First-principles data

crystal & case & theory & remark & result \\
\hline
amorphous InGaZnO$_4$ with a low mass density of 5.53 g cm⁻³ & Ga atom (bonded to 4 O; 3.05 Å from the defect) at interstitial H (charge +1; as a hydroxyl; nearest metals Ga at 2.4 Å, Ga at 2.6 Å, Zn at 2.6 Å, Zn at 2.9 Å and Ga at 3.0 Å) & r²SCAN & such values missed their lab check; a learned potential made the glass & ⁷¹Ga quadrupole coupling constant (C_Q) 11.2 MHz; electric field gradient asymmetry parameter 0.26 \\
amorphous 2:2:1 indium-gallium-zinc oxide & Ga atom (bonded to 4 O; to 5 O without the defect; 3.73 Å from the defect) at interstitial H (charge -1; as H on metal; nearest metals Ga at 1.6 Å, Ga at 2.4 Å, Zn at 2.5 Å, Zn at 3.0 Å and In at 3.5 Å) & HSE06 on r²SCAN geometries & such values missed their lab check; a learned potential made the glass; usually not the lowest form at this charge; includes a lasting rearrangement of the glass; the sign means little, as η is near 1 & ⁷¹Ga quadrupole coupling constant (C_Q) -14.8 MHz \\
amorphous InGaO_x (In/Ga = 1/5) & Ga atom (bonded to 4 O; 3.39 Å from the defect) at interstitial H (charge -1; as H on metal; nearest metals Ga at 1.5 Å, Ga at 2.8 Å, Ga at 3.1 Å, Ga at 3.3 Å and In at 3.4 Å) & LAK on r²SCAN geometries & such values missed their lab check; a learned potential made the glass; usually not the lowest form at this charge & ⁷¹Ga quadrupole coupling constant (C_Q) 4.6 MHz \\
amorphous 3:1:2 indium-gallium-zinc oxide & Ga atom (bonded to 4 O; 3.35 Å from the defect) at an O vacancy holding one H (charge -1; as H on metal; the missing O was bonded to 1 In, 1 Ga and 2 Zn; nearest metals Zn at 1.9 Å, Ga at 1.9 Å, Zn at 2.4 Å, In at 3.2 Å and Ga at 3.4 Å) & r²SCAN & such values missed their lab check; a learned potential made the glass; it may ionize in a larger cell; metals trap two of the electrons, and in HSE06 such forms are almost never as stable as charge +1 & ⁷¹Ga quadrupole coupling constant (C_Q) -14.6 MHz; electric field gradient asymmetry parameter 0.20 \\
amorphous 1:4:1 indium-gallium-zinc oxide & Ga atom (bonded to 4 O at 1.81 to 1.86 Å), no defects, quench #2 & r²SCAN & such values missed their lab check; a learned potential made the glass & ⁷¹Ga quadrupole coupling constant (C_Q) -10.1 MHz; electric field gradient asymmetry parameter 0.30 \\
amorphous 1:1:4 indium-gallium-zinc oxide & Ga atom (bonded to 5 O; 3.89 Å from the defect) at an O vacancy holding one H (charge -1; as H on metal; the missing O was bonded to 1 In and 3 Zn; nearest metals Ga at 1.5 Å, In at 1.8 Å, Zn at 2.5 Å, Zn at 2.6 Å and Zn at 3.3 Å) & LAK on r²SCAN geometries & such values missed their lab check; a learned potential made the glass; metals trap two of the electrons, and in HSE06 such forms are almost never as stable as charge +1 & ⁷¹Ga quadrupole coupling constant (C_Q) -15.8 MHz \\
amorphous 2:1:1 indium-gallium-zinc oxide & Ga atom (bonded to 4 O and 1 H; to 4 O without the defect; 1.71 Å from the defect) at an O vacancy holding one H (charge -1; as H on metal; the missing O was bonded to 2 Ga and 1 Zn; nearest metals Ga at 1.7 Å, Ga at 1.9 Å, Zn at 2.4 Å, Ga at 2.6 Å and Ga at 3.7 Å) & r²SCAN & such values missed their lab check; a learned potential made the glass; the structure isn't a minimum in HSE06; metals trap two of the electrons, and in HSE06 such forms are almost never as stable as charge +1 & ⁷¹Ga quadrupole coupling constant (C_Q) -11.2 MHz; electric field gradient asymmetry parameter 0.65 \\
amorphous 1:2:1 indium-gallium-zinc oxide & Ga atom (bonded to 5 O; 3.80 Å from the defect) at an O vacancy holding one H (charge +1; as H on metal; the missing O was bonded to 1 In, 1 Ga and 1 Zn; nearest metals Ga at 1.8 Å, In at 2.1 Å, Zn at 2.5 Å, Ga at 2.8 Å and Zn at 3.4 Å) & LAK on r²SCAN geometries & such values missed their lab check; a learned potential made the glass & ⁷¹Ga quadrupole coupling constant (C_Q) -30.0 MHz \\
amorphous 5:1:6 indium-gallium-zinc oxide & Ga atom (with a share of the trapped electrons; neighbours O at 1.85, 1.87 and 1.93 Å; nearest metal In at 2.70 Å; 1.64 Å from the defect) at an O vacancy (charge 0; the missing O was bonded to 2 In, 1 Ga and 1 Zn; nearest metals Ga at 1.6 Å, In at 1.8 Å, Zn at 2.3 Å, In at 2.7 Å and In at 3.5 Å) & LAK on r²SCAN geometries & such values missed their lab check; a learned potential made the glass; the sign means little, as η is near 1 & ⁷¹Ga quadrupole coupling constant (C_Q) -15.4 MHz; electric field gradient asymmetry parameter 0.98 \\
amorphous In-Ga-Zn oxide (In:Ga:Zn = 3:2:1) & Ga atom (bonded to 4 O; 3.10 Å from the defect) at an O vacancy holding one H (charge -1; as H on metal; the missing O was bonded to 2 In, 1 Ga and 1 Zn; nearest metals Ga at 2.1 Å, In at 2.1 Å, Zn at 2.4 Å, In at 2.5 Å and In at 3.6 Å) & HSE06 on r²SCAN geometries & such values missed their lab check; a learned potential made the glass; metals trap two of the electrons, and in HSE06 such forms are almost never as stable as charge +1; includes a lasting rearrangement of the glass & ⁷¹Ga quadrupole coupling constant (C_Q) -10.9 MHz \\
amorphous InGaO_x (In/Ga = 1/1) & Ga atom (bonded to 5 O; to 4 O without the defect; 3.80 Å from the defect) at interstitial H (charge -1; as a hydroxyl; nearest metals In at 2.4 Å, In at 2.5 Å, Ga at 2.8 Å, In at 2.9 Å and In at 3.0 Å) & LAK on r²SCAN geometries & such values missed their lab check; a learned potential made the glass; it may ionize in a larger cell; metals trap two of the electrons, and in HSE06 such forms are almost never as stable as charge +1; includes a lasting rearrangement of the glass & ⁷¹Ga quadrupole coupling constant (C_Q) 20.7 MHz \\
Ga$_2$O$_3$ in the amorphous phase & Ga atom (bonded to 5 O; 2.42 Å from the defect) at an O vacancy (charge +2; the missing O was bonded to 3 Ga; nearest metals Ga at 2.3 Å, Ga at 2.4 Å, Ga at 2.7 Å, Ga at 3.0 Å and Ga at 3.3 Å) & r²SCAN & such values missed their lab check; a learned potential made the glass; the sign means little, as η is near 1 & ⁷¹Ga quadrupole coupling constant (C_Q) 16.6 MHz; electric field gradient asymmetry parameter 0.98 \\
amorphous 3:1:1 indium-gallium-zinc oxide & Ga atom (bonded to 4 O; 3.21 Å from the defect) at an O vacancy (charge 0; the missing O was bonded to 2 In and 2 Zn; nearest metals In at 1.7 Å, Zn at 2.1 Å, In at 2.2 Å, Zn at 2.6 Å and Ga at 3.2 Å) & HSE06 on r²SCAN geometries & such values missed their lab check; a learned potential made the glass; the sign means little, as η is near 1 & ⁷¹Ga quadrupole coupling constant (C_Q) 10.0 MHz \\
amorphous InGaO_x (In/Ga = 1/2) & Ga atom (bonded to 5 O; to 6 O without the defect; 3.82 Å from the defect) at an O vacancy (charge +2; the missing O was bonded to 1 In and 2 Ga; nearest metals In at 1.9 Å, Ga at 2.0 Å, Ga at 2.1 Å, In at 3.3 Å and In at 3.4 Å) & HSE06 on r²SCAN geometries & such values missed their lab check; a learned potential made the glass; includes a lasting rearrangement of the glass & ⁷¹Ga quadrupole coupling constant (C_Q) -21.4 MHz \\
amorphous InGaO_x (In/Ga = 3/1) & Ga atom (bonded to 4 O; 2.75 Å from the defect) at an O vacancy holding one H (charge -1; as H on metal; the missing O was bonded to 1 In and 2 Ga; nearest metals Ga at 1.7 Å, Ga at 1.9 Å, In at 2.0 Å, In at 3.2 Å and Ga at 3.2 Å) & HSE06 on r²SCAN geometries & such values missed their lab check; a learned potential made the glass; it may ionize in a larger cell; metals trap two of the electrons, and in HSE06 such forms are almost never as stable as charge +1 & ⁷¹Ga quadrupole coupling constant (C_Q) 20.4 MHz \\
amorphous Ga-Zn oxide (Ga:Zn = 5:1) & Ga atom (bonded to 4 O at 1.83 to 1.90 Å), defect-free, quenched sample 1 & HSE06 on r²SCAN geometries & such values missed their lab check; a learned potential made the glass & ⁷¹Ga quadrupole coupling constant (C_Q) 18.1 MHz \\